Task: estimate the RPBE result for Si diffusion along the Σ5 (001) twist GB in fcc Ir (remark: the same calculation in r2SCAN missed its lab check).
Answer: ΔE for moving the solute from its most stable bulk Ir site to the segregation site (negative = downhill) -0.73 eV